DFT results

Compound & System & Method & Remark & Effective piezoelectric coefficient d$_{33}$,f of a clamped film along the film normal [pm/V] \\
\hline
La-doped polar orthorhombic ZrO$_2$ (Pca2₁) with La on 6.25% of cation sites and charge-compensating vacancies on 1.56% of O sites & single-domain (111) epitaxial film at -1% in-plane biaxial strain, single Zr$_{30}$La$_2$O$_{63}$ SQS, 1 ∥ long axis, 3 ∥ polarization defined relative to the fluorite phase & r2SCAN meta-GGA & not checked against measurements & -5.97 \\
Ca-doped polar orthorhombic HfO$_2$ (Pca2₁) with Ca on 6.25% of cation sites and charge-compensating vacancies on 3.12% of O sites & single-domain (111) epitaxial film at 0% in-plane biaxial strain, single Hf$_{30}$Ca$_2$O$_{62}$ SQS, 1 ∥ long axis, 3 ∥ polarization defined relative to the fluorite phase & DFT-LDA & not checked against measurements & -1.28 \\
wurtzite GaN with Zn on 16.7% of the cation sites and Si on 16.7% of the cation sites & (0001) film at 0% biaxial strain, one quasi-random Ga32Zn8Si8N48 cell, single domain & DFT-LDA & the same calculation in r2SCAN+rVV10 missed its lab check & 1.96 \\
Sr-doped polar orthorhombic ZrO$_2$ (Pca2₁) with Sr on 3.12% of cation sites and charge-compensating vacancies on 1.56% of O sites & single-domain (001) epitaxial film at +3% in-plane biaxial strain, single Zr$_{31}$SrO$_{63}$ SQS, 1 ∥ long axis, 3 ∥ polarization defined relative to the fluorite phase & r2SCAN+rVV10 & not checked against measurements & -8.78 \\
Ce-doped polar orthorhombic ZrO$_2$ (Pca2₁) with Ce on 6.25% of cation sites & single-domain (001) epitaxial film at +1% in-plane biaxial strain, single Zr$_{30}$Ce$_2$O$_{64}$ SQS, 1 ∥ long axis, 3 ∥ polarization defined relative to the fluorite phase & r2SCAN meta-GGA & not checked against measurements & -5.34 \\
Zn-doped polar orthorhombic ZrO$_2$ (Pca2₁) with Zn on 3.12% of cation sites and charge-compensating vacancies on 1.56% of O sites & single-domain (001) epitaxial film at 0% in-plane biaxial strain, single Zr$_{31}$ZnO$_{63}$ SQS, 1 ∥ long axis, 3 ∥ polarization defined relative to the fluorite phase & DFT (PBEsol) & not checked against measurements & -3.98 \\
Sn-doped polar orthorhombic Hf$_{0.5}$Zr$_{0.5}$O$_2$ (Pca2₁) with Sn on 6.25% of cation sites & single-domain (001) epitaxial film at +2% in-plane biaxial strain, single Hf$_{15}$Zr$_{15}$Sn$_2$O$_{64}$ SQS, 1 ∥ long axis, 3 ∥ polarization defined relative to the fluorite phase & r2SCAN meta-GGA & not checked against measurements & -6.96 \\
wz-GaN with a cation-site Sc concentration of 16.7% & (0001) film, ε$_{xx}$ = ε$_{yy}$ = -1%, single SQS cell (Ga$_{40}$Sc$_8$N$_{48}$), single ferroelectric domain & DFT (PBEsol) & the same calculation in r2SCAN+rVV10 missed its lab check & 2.96 \\
Mg-doped polar orthorhombic HfO$_2$ (Pca2₁) with Mg on 6.25% of cation sites and charge-compensating vacancies on 3.12% of O sites & single-domain (111) epitaxial film at +2% in-plane biaxial strain, single Hf$_{30}$Mg$_2$O$_{62}$ SQS, 1 ∥ long axis, 3 ∥ polarization defined relative to the fluorite phase & r2SCAN meta-GGA & not checked against measurements & 4.05 \\
wz-GaN with a cation-site B concentration of 8.33% & (0001) film, ε$_{xx}$ = ε$_{yy}$ = -2%, single SQS cell (Ga$_{44}$B$_4$N$_{48}$), single ferroelectric domain & DFT-LDA & the same calculation in r2SCAN+rVV10 missed its lab check & 0.89 \\
substoichiometric polar Pca2_1 ZrO$_2$ with uncompensated oxygen vacancies occupying 1.56% of the O sublattice & Zr$_{32}$O$_{63}$ cell, single-domain (001) film at 0% equibiaxial strain, index 1 for the long axis and 3 for the direction of polarization with respect to fluorite & DFT (PBEsol) & not checked against measurements & -5.06 \\
Er-doped polar orthorhombic HfO$_2$ (Pca2₁) with Er on 6.25% of cation sites and charge-compensating vacancies on 1.56% of O sites & single-domain (111) epitaxial film at 0% in-plane biaxial strain, single Hf$_{30}$Er$_2$O$_{63}$ SQS, 1 ∥ long axis, 3 ∥ polarization defined relative to the fluorite phase & DFT-LDA & not checked against measurements & -1.32 \\
Hf-substituted wurtzite AlN (cation-site fraction 6.25%) with compensating cation vacancies (cation-site fraction 2.08%) & (0001) film, ε$_{xx}$ = ε$_{yy}$ = -3%, single SQS cell (Al$_{44}$Hf$_3$N$_{48}$), single ferroelectric domain & r2SCAN+rVV10 & this method missed its lab check & 2.65 \\
wz-Al$_{0.67}$Sc$_{0.33}$N with a cation-site B concentration of 16.7% & (0001) film, ε$_{xx}$ = ε$_{yy}$ = -3%, single SQS cell (Al$_{24}$Sc$_{16}$B$_8$N$_{48}$), single ferroelectric domain & r2SCAN meta-GGA & the same calculation in r2SCAN+rVV10 missed its lab check & 4.49 \\
polar orthorhombic (Pca21) ZrO2 with Al on 6.25% of the cation sites and compensating vacancies on 1.56% of the O sites & (111) film at +2% biaxial strain, one quasi-random Zr30Al2O63 cell, single domain, axis 1 the long one and 3 along the polarization as counted from fluorite & DFT-LDA & not checked against measurements; functionals disagree widely & 2.34 \\
polar orthorhombic (Pca21) HfO2 with Gd on 6.25% of the cation sites and compensating vacancies on 1.56% of the O sites & (111) film at +1% biaxial strain, one quasi-random Hf30Gd2O63 cell, single domain, axis 1 the long one and 3 along the polarization as counted from fluorite & DFT-LDA & not checked against measurements & -0.85 \\